{"compound": "BeCd₃Te₄", "space_group": "I4̄2m", "method": "LDA", "cell volume per atom [Å3/atom]": 29.7}
{"compound": "CeCo2P2", "space_group": "I4/mmm", "method": "r2SCAN", "remark": "doubtful", "cell volume per atom [Å3/atom]": 14.4}